{"compound": "ordered CsLiSe0.75S0.25", "space_group": "Cm, no. 8", "method": "AM05", "computed band-gap energy [eV]": 2.07}
{"compound": "GaS2", "space_group": "P-1, no. 2", "system": "sheet, 3 layers thick", "method": "HSE06+D3", "computed band-gap energy [eV]": 2.20}
{"compound": "GeBiTe3", "space_group": "P-31m, no. 162", "method": "GW (G0W0 from r²SCAN)", "computed band-gap energy [eV]": 0.84}
{"compound": "SrPdSb", "system": "(11-20) film, ~9 Å thick, indexed on the ordered crystal's axes, outermost Sb replaced by As", "method": "DFT-PBEsol", "computed band-gap energy [eV]": 0.00}
{"compound": "SrCaHgAs2", "space_group": "Cmc21", "method": "DFT-HSE06", "computed band-gap energy [eV]": 0.74}
{"compound": "Ga4NPAs2(1 0 0)", "space_group": "I-42m, no. 121", "system": "13.3-Å-thick slab", "method": "HISS", "computed band-gap energy [eV]": 0.69}
{"compound": "Y2HfGa2(1 0 0)", "space_group": "P4/mbm, no. 127", "system": "18.2-Å-thick slab", "method": "HSE12s", "computed band-gap energy [eV]": 0.00}
{"compound": "Sc4IrAu2In", "space_group": "C2/m, no. 12", "method": "DFT-HSE06", "computed band-gap energy [eV]": 0.00}